Formula & Space group & Case & Method & Remark & Result \\
\hline
clean (0001) surface of cobalt & - & S atom (in C4H4S; bonded to C, and to 2 Co of the surface) of reacted thiophene (rearranged), surface concentration Γ = 1.19 nm⁻² & RPBE ΔSCF on r2SCAN+rVV10 geometries & its lab check passed, but had no case like this; other products may be lower & core-level S 2p3/2 binding energy (from the Fermi level, calibrated to one measured line) 162.30 eV \\
product complex of the gas-phase protolysis Ir(EtCp)(cod) + N2H4 → Ir(NH2NH)(cod) + EtCpH & - & singlet; EtCpH: 1-ethylcyclopentadiene, cod: 1,5-cyclooctadiene & ωB97X-D3(BJ) & - & H-C distance (bond that the reaction forms) 1.10 Å; H-C Mayer bond order (bond that the reaction forms) 0.91 \\
amorphous oxide with a metal composition of In:Ga:Zn = 2:1:1 & - & metal with the most spin at an O vacancy (charge +1) & r2SCAN meta-GGA & not checked against measurements; a learned potential made the glass; this method's Ga and In couplings were 30 to 70% too small in two measured radicals; the isotropic part lacks core polarization; such forms are almost never the stable ones; some sites may ionize in a larger cell & isotropic ⁶⁹Ga hyperfine coupling (mean over 5 sites where that is Ga) 1637 MHz; isotropic ⁶⁹Ga hyperfine coupling (lowest of 5 sites where that is Ga) 617 MHz; isotropic ⁶⁹Ga hyperfine coupling (highest of 5 sites where that is Ga) 2224 MHz; scatter (1σ) of the isotropic ⁶⁹Ga hyperfine coupling (over 5 sites where that is Ga) 603 MHz \\
(2×2)-O_hcp/Ru(0001) at θ_O = 0.25 & - & Cl atom (bonded to 3 Ru of the surface) of reacted TiCl4 (split into Cl3Ti (on O and Ru) and Cl (on Ru)), surface concentration Γ = 0.99 nm⁻² & r2SCAN on r2SCAN+rVV10 geometries & other products may be lower & Bader charge of Cl (ground state) -0.45 e; Bader charge of Cl (with the core hole, counting its charge) -0.02 e; adsorbate's gain of Bader electrons with the core hole (which overstates the charge transfer) 0.61 \\
gas-phase reaction Sn(NMe2)4 + H2O → Sn(NMe2)3(OH) + HNMe2 & - & - & ωB97M(2)//PBE0-D3(BJ) & not checked against measurements; the reactants first form a complex; the barrier from the reactants' complex may be much higher & activation enthalpy at 298 K (one step, from separated reactants) -2.0 kJ/mol \\
gaseous BCl(NEtMe)⁻ & - & singlet, anion of: chloro(ethylmethylamido)boron & ωB97X-D3(BJ) & - & Hirshfeld charge on the B atom -0.36 e; Hirshfeld charge on the Cl atom -0.33 e; Hirshfeld charge on the ethylmethylamido ligand -0.31 e \\
gas-phase dissociation i-Si4H10⁻ → SiH(SiH3)2⁻ + SiH3 & - & - & ωB97M-V//ωB97X-D3(BJ) & not checked against measurements & dissociation energy at 0 K 0.99 eV \\
monoclinic hafnium oxide & - & defect pair of an interstitial H atom and C substituting for O, 3-coordinate O site, mean O–Hf bond length 2.08 Å, spin-only moments 0 μB (charge +1) and 1 μB (charge 0) & DD-r2SCAN & it has rearranged away from the named sites; a lower electronic state was found; one charge is never the lowest (negative U); from an extrapolated curve; such values missed their lab check & relaxation energy (charge 0, from the geometry of charge +1) 3.68 eV \\
gaseous C2H5Cl & - & name: chloroethane & r2SCAN-D4//ωB97X-D3(BJ) & - & adiabatic ionization energy 10.59 eV \\
amorphous InGaZnO4 (cooled at 270 K/ps) & - & O atom (bonded to 2 In, 1 Ga and 1 Zn at 2.04 to 2.16 Å), defect-free, quenched sample 1 & LAK on r2SCAN geometries & such values missed their lab check; a learned potential made the glass & quadrupole coupling C_Q of ¹⁷O -1.76 MHz \\
bare Ir(111) & - & N atom (bonded to N, and to Ir of the surface) of intact adsorbed N2O, coverage 0.98 per nm² & r2SCAN on r2SCAN+rVV10 geometries & at best metastable, as a reacted form is lower & Bader charge of N (ground state) -0.30 e; Bader charge of N (with the core hole, counting its charge) -0.68 e; adsorbate's gain of Bader electrons with the core hole (which overstates the charge transfer) 0.88 \\
zinc blende AlN with B on 8.33% of the cation sites & - & stress-free, one quasi-random Al44B4N48 cell & HSE06 on r2SCAN+rVV10 geometries & not checked against measurements & highest filled level relative to the wurtzite phase's (aligned at the anions) -0.84 eV; lowest empty level relative to the wurtzite phase's (aligned at the anions) -1.38 eV \\
gas-phase dissociative electron attachment e⁻ + AlMe3(CO) → AlMe2(CO) + CH3⁻ & - & - & PBE0-D3(BJ)//ωB97X-D3(BJ) & not checked against measurements & thermochemical threshold energy at 0 K 2.86 eV \\
the reaction CH3NCH* → CH3NC* + H* on Ru/Si-terminated CsCl-type RuSi(110) & - & - & optB88-vdW//rev-vdW-DF2 & not checked against measurements & reaction energy (each species adsorbed separately) 0.19 eV \\
diamond (carbon) & - & interstitial H diffusion, path: the lowest for long-range travel, charge +1 & HSE06 hybrid DFT & - & migration barrier 0.10 eV \\
baddeleyite-type (P21/c) ZrO2 with 4.69% of O sites left empty and no charge compensation of the vacancies & - & unstrained Zr32O61 supercell & DFT-LDA & not checked against measurements; the gap is narrow, which makes responses unsure & mean static permittivity (at fixed strain) 20.4; mean optical permittivity 6.55; lowest principal static permittivity (at fixed strain) 16.4; middle principal static permittivity (at fixed strain) 21.4; highest principal static permittivity (at fixed strain) 23.4 \\
methyl-functionalized amorphous SiO2 (model of SiOCH) with 2.8 Si-CH3/nm² and 1.4 OH/nm² & - & tricarbonyl(trimethylenemethane)ruthenium adsorbed on a full inhibitor layer of HCOOH (bound by HCOOH + OH* → CHO2* + H2O; 1.4 per nm²), 1.45 nm² of surface per supercell & transition-state theory on ωB97M-V//r2SCAN+rVV10 & not checked against measurements; one patch of a glass that a learned potential made; the slab may have a lower form; with estimated vibrations & log10 of the rate constant of molecular desorption in s⁻¹ (150 °C) 12.2 \\
splitting of chemisorbed TiBr3 into adsorbed TiBr2 and a bromine adatom on Al-terminated Al3Ti(110) & - & - & RPBE//rev-vdW-DF2 & this method puts whole depositions too far uphill; the program warned about an electronic state & reaction energy (each species adsorbed separately) 0.09 eV \\
B4 zinc oxide & - & Cd substituting for Zn, neutral defects, 1 × 10²⁰ cm⁻³, 300 K, RTA & r2SCAN + T-matrix and Boltzmann transport & this method missed its lab check & phonon frequency (below which 50% of the heat is carried) 2.3 THz; phonon mean free path (below which 50% of the heat is carried) 74 nm \\
one Cu atom on substrate-free monolayer 1H-MoSe2 with one vacant Mo site & - & at the site where it adsorbs & r2SCAN+rVV10 & the spin state depends on the k-mesh & Hirshfeld moment of Cu 0.34 μB; net spin moment 3 μB \\
the gas-phase dissociative ionization e⁻ + NMe2Pr → nPr + NMe2⁺ + 2 e⁻ & - & parent molecule: N,N-dimethylpropylamine & r2SCAN-D4//ωB97X-D3(BJ) & a ground state's spin is unsure; the ion is taken intact, though it has a lower isomer & thermochemical threshold energy at 0 K 11.48 eV \\
bare copper(100) & - & inhibitor layer of (dimethylamino)trimethylsilane (bound by SiMe3(NMe2) → SiC5H14N* + ½ H2), 1.01 nm² of surface per supercell & r2SCAN+rVV10 & this method missed its lab check on layers' densities and losses; the full layer is unfavourable at 200 °C and 100 Pa & saturation coverage (until sites run out or further molecules gain over 0.5 eV less than the first) 2.0 molecules per nm² \\
antipolar o-Hf0.5Zr0.5O2 (201) film (Pbca, freestanding, 7 cation layers thick) & - & clean slab, Hf and Zr on alternating planes, indexed to a 10.0 × 5.2 × 5.1 Å bulk cell & r2SCAN+rVV10 & not checked against measurements & effective coordination number in cation layer 1 (counted from the face with the higher vacuum level) 4.8; effective coordination number in cation layer 2 (counted from the face with the higher vacuum level) 6.4; effective coordination number in cation layer 3 (counted from the face with the higher vacuum level) 6.8; effective coordination number in cation layer 4 (counted from the face with the higher vacuum level) 6.9; effective coordination number in cation layer 5 (counted from the face with the higher vacuum level) 6.8; effective coordination number in cation layer 6 (counted from the face with the higher vacuum level) 6.4 \\
c-boron arsenide & - & interstitial N atom, net charge +1 per defect, number density 1 x 10^20/cm^3, scattering by free charge carriers excluded & r2SCAN + T-matrix and Boltzmann transport & this method missed its lab check on dopants that give free carriers; rough, as an atom is too loosely held to be harmonic & lattice thermal conductivity at 300 K (free paths limited by boundaries to 20 nm) 18.2 W/(m K); lattice thermal conductivity at 300 K (free paths limited by boundaries to 100 nm) 45.4 W/(m K); lattice thermal conductivity at 300 K (free paths limited by boundaries to 1000 nm) 80.7 W/(m K) \\
germanium & No. 227 & ordered alloy with Sn substituting for 1 of 2 Ge atoms, electrically neutral F-43m cell of GeSn, shear loading along [11-2] on (111), fully relaxed apart from the imposed shear & r2SCAN meta-GGA & - & strain normal to the plane (at 21% shear strain) 0.2 %; strain normal to the plane (at 24.5% shear strain) 0.1 %; strain normal to the plane (at 28% shear strain) -0.1 %; strain normal to the plane (at 31.5% shear strain) -0.1 % \\
α-AlF3 (11-20) & - & reaction Al(NH3)* + 3 F* → Al vacancy + AlF3(NH3)(g) at a top Al atom (originally bonded to 5 F), periodic surface cell, 1.39 nm² in area & HSE06-D3(BJ)//r2SCAN+rVV10 & not checked against measurements & desorption energy of the etch product 4.24 eV \\
the gas-phase ion-pair formation e⁻ + CoH(CO)2 → CoH(CO)⁻ + CO⁺ + e⁻ & - & - & ωB97M-V//ωB97X-D3(BJ) & not checked against measurements; unsure, as CCSD(T) disagrees; the double hybrid and the other functionals disagree; spin-contaminated & thermochemical threshold energy at 0 K 13.99 eV \\
gas-phase dissociation ZnMe(NEtMe) → ZnMe + NEtMe & - & - & PBE0-D3(BJ)//ωB97X-D3(BJ) & not checked against measurements & bond dissociation energy at 0 K 2.85 eV \\
amorphous oxide with a metal composition of In:Ga:Zn = 3:2:1 & - & In atom (bonded to 6 O; 3.31 Å from the defect) at interstitial H (charge -1; as a hydroxyl; nearest metals Zn at 2.6 Å, Ga at 2.6 Å, In at 2.8 Å, Ga at 2.9 Å and Zn at 3.3 Å) & r2SCAN meta-GGA & not checked against measurements; a learned potential made the glass; metals trap two of the electrons, and in HSE06 such forms are almost never as stable as charge +1; includes a lasting rearrangement of the glass; without the cell's charged background, about 0.2 eV higher per unit of positive charge; with the core hole its sign may differ & initial-state In 1s binding-energy shift (relative to its element's mean in the defect-free film) -0.32 eV; initial-state In 1s binding-energy shift (relative to the same atom without the defect) -0.06 eV \\
gaseous SiH2(py) & - & name: dihydrido(pyridine)silicon & PBE0-D3(BJ)//ωB97X-D3(BJ) & not checked against measurements & vertical ionization energy 6.88 eV; adiabatic ionization energy 6.32 eV; vertical electron affinity 0.44 eV; adiabatic electron affinity 0.82 eV; anion vertical detachment energy 1.09 eV \\
SnS-type GeS monolayer & - & at +2% biaxial strain, uniform polarization reversal at fixed lattice, s is the path length over all atoms & r2SCAN+rVV10 & not checked against measurements & polar displacement of the metals along the armchair axis at s = 0.22 Å 0.65 Å; polar displacement of the metals along the armchair axis at s = 0.51 Å 0.46 Å; polar displacement of the metals along the armchair axis at s = 0.76 Å 0.28 Å; polar displacement of the metals along the armchair axis at s = 1.28 Å 0.02 Å; polar displacement of the metals along the armchair axis at s = 1.62 Å 0.00 Å \\
wurtzite gallium nitride & - & defect pair of an interstitial H atom and a Ga vacancy, M_tot = 2 μ_B at q = 0, M_tot = 1 μ_B at q = -1 & HISS & the spin is unsure; this method missed its lab check & transition level above valence band (0/-1) 1.75 eV; transition level below conduction band (0/-1) 2.31 eV \\